| Crystal | Symmetry | Method | Result |
|---|---|---|---|
| SrRh4B | #191 | DFT (r2SCAN) | unscreened intraband plasma energy 3.82 eV; smallest eigenvalue of the unscreened plasma frequency tensor 3.75 eV; LSPR quality factor −ε′/ε″ (λ = 633 nm) 0.29; fraction of incident sunlight absorbed by an opaque specimen 35 %; T_lum (film thickness 10 nm) 20 %; width of the photon-energy range with hyperbolic dispersion 0.00 eV |
| LaGa2Al | #40 | DFT (r2SCAN) | unscreened intraband plasma energy 3.64 eV; smallest eigenvalue of the unscreened plasma frequency tensor 2.76 eV; lowest plasmon frequency 13.21 eV; LSPR quality factor −ε′/ε″ (λ = 633 nm) 0.36; fraction of incident sunlight absorbed by an opaque specimen 37 %; T_lum (film thickness 10 nm) 19 % |
| ordered SrPt2Sn0.5Si1.5 | #115 | DFT (r2SCAN) | unscreened intraband plasma energy 4.71 eV; smallest eigenvalue of the unscreened plasma frequency tensor 2.86 eV; lowest plasmon frequency 15.39 eV; LSPR quality factor −ε′/ε″ (λ = 633 nm) 0.66; fraction of incident sunlight absorbed by an opaque specimen 35 %; T_lum (film thickness 10 nm) 34 % |
| RhPd6Zn5 | #65 | DFT (r2SCAN) | unscreened intraband plasma energy 3.93 eV; smallest eigenvalue of the unscreened plasma frequency tensor 3.27 eV; LSPR quality factor −ε′/ε″ (λ = 633 nm) 0.43; fraction of incident sunlight absorbed by an opaque specimen 35 %; T_lum (film thickness 10 nm) 24 %; width of the photon-energy range with hyperbolic dispersion 0.00 eV |
| LaAu2In3 | C2/m | DFT (r2SCAN) | unscreened intraband plasma energy 3.35 eV; smallest eigenvalue of the unscreened plasma frequency tensor 2.44 eV; lowest plasmon frequency 11.84 eV; LSPR quality factor −ε′/ε″ (λ = 633 nm) 0.45; fraction of incident sunlight absorbed by an opaque specimen 34 %; T_lum (film thickness 10 nm) 20 % |
| ScRhCuSi2 | #119 | DFT (r2SCAN) | unscreened intraband plasma energy 4.87 eV; smallest eigenvalue of the unscreened plasma frequency tensor 4.18 eV; lowest plasmon frequency 17.40 eV; LSPR quality factor −ε′/ε″ (λ = 633 nm) 0.01; fraction of incident sunlight absorbed by an opaque specimen 41 %; T_lum (film thickness 10 nm) 33 % |
| Ca2Pd3Ge2 | #51 | DFT (r2SCAN) | unscreened intraband plasma energy 3.19 eV; smallest eigenvalue of the unscreened plasma frequency tensor 1.60 eV; lowest plasmon frequency 12.37 eV; LSPR quality factor −ε′/ε″ (λ = 633 nm) 0.58; fraction of incident sunlight absorbed by an opaque specimen 41 %; T_lum (film thickness 10 nm) 37 % |
| La4Ga2Sn5 | P2/m | DFT (r2SCAN) | unscreened intraband plasma energy 2.94 eV; smallest eigenvalue of the unscreened plasma frequency tensor 2.45 eV; lowest plasmon frequency 12.84 eV; LSPR quality factor −ε′/ε″ (λ = 633 nm) 0.00; fraction of incident sunlight absorbed by an opaque specimen 45 %; T_lum (film thickness 10 nm) 24 % |
| La6NiIr2Pt | #146 | DFT (r2SCAN) | unscreened intraband plasma energy 2.33 eV; lowest plasmon frequency 11.03 eV; fraction of incident sunlight absorbed by an opaque specimen 46 %; T_lum (film thickness 10 nm) 31 %; width of the photon-energy range with hyperbolic dispersion 0.00 eV; absorptive part ε_2 of the interband dielectric function averaged from 800 to 2500 nm 35 |
| CrFe2B4 | Immm | DFT (r2SCAN) | unscreened intraband plasma energy 2.90 eV; smallest eigenvalue of the unscreened plasma frequency tensor 2.25 eV; lowest plasmon frequency 23.94 eV; fraction of incident sunlight absorbed by an opaque specimen 47 %; T_lum (film thickness 10 nm) 25 %; width of the photon-energy range with hyperbolic dispersion 0.00 eV |
| La5PdSn2 | #55 | DFT (r2SCAN) | unscreened intraband plasma energy 1.62 eV; smallest eigenvalue of the unscreened plasma frequency tensor 1.16 eV; lowest plasmon frequency 11.91 eV; LSPR quality factor −ε′/ε″ (λ = 633 nm) 0.01; fraction of incident sunlight absorbed by an opaque specimen 47 %; T_lum (film thickness 10 nm) 31 % |
| MnNi2ZnN | #123 | DFT (r2SCAN) | unscreened intraband plasma energy 3.14 eV; smallest eigenvalue of the unscreened plasma frequency tensor 2.90 eV; lowest plasmon frequency 14.33 eV; fraction of incident sunlight absorbed by an opaque specimen 50 %; T_lum (film thickness 10 nm) 35 %; width of the photon-energy range with hyperbolic dispersion 0.00 eV |
| Ta8Pt | #69 | DFT (r2SCAN) | unscreened intraband plasma energy 4.41 eV; smallest eigenvalue of the unscreened plasma frequency tensor 4.20 eV; lowest plasmon frequency 22.07 eV; LSPR quality factor −ε′/ε″ (λ = 633 nm) 0.28; fraction of incident sunlight absorbed by an opaque specimen 34 %; T_lum (film thickness 10 nm) 18 % |
| Ti3VGa2 | P-3m1 | DFT (r2SCAN) | unscreened intraband plasma energy 2.36 eV; smallest eigenvalue of the unscreened plasma frequency tensor 2.04 eV; lowest plasmon frequency 17.56 eV; fraction of incident sunlight absorbed by an opaque specimen 46 %; T_lum (film thickness 10 nm) 18 %; width of the photon-energy range with hyperbolic dispersion 0.00 eV |
| IrPdSb | #11 | DFT (r2SCAN) | unscreened intraband plasma energy 3.04 eV; smallest eigenvalue of the unscreened plasma frequency tensor 2.89 eV; lowest plasmon frequency 20.87 eV; fraction of incident sunlight absorbed by an opaque specimen 46 %; T_lum (film thickness 10 nm) 17 %; width of the photon-energy range with hyperbolic dispersion 0.00 eV |
| ErNiB4 | Pbam | DFT (r2SCAN) | unscreened intraband plasma energy 3.29 eV; smallest eigenvalue of the unscreened plasma frequency tensor 2.30 eV; lowest plasmon frequency 19.83 eV; fraction of incident sunlight absorbed by an opaque specimen 52 %; T_lum (film thickness 10 nm) 38 %; width of the photon-energy range with hyperbolic dispersion 0.00 eV |